Simulation summary

* gaseous HfH⁻, triplet, anion of: hafnium monohydride: r2SCAN-D4//ωB97X-D3(BJ) (remark: the singlet is spin-contaminated, so the true gap is probably about twice this) singlet–triplet splitting ΔE$_{ST}$ (singlet minus triplet, no ZPE) 0.14 eV
* diamond cubic Si (Fd-3m), Pt on Si's site next to interstitial F, charge 0, spin 1/2, about Cs symmetry, nucleus: Si with 4 Si at 2.33 to 2.36 Å, 3.86 Å from the atom with the most spin, mean of 2 alike: PBEsol on HSE06 geometries (remark: not a gapped ground state in this method; sensitive to the k-mesh; the isotropic part lacks core polarization) ²⁹Si a$_{iso}$ -16.3 MHz, A$_{dip}$(²⁹Si) (A∥ = A$_{iso}$ + 2A_dip) -2.02 MHz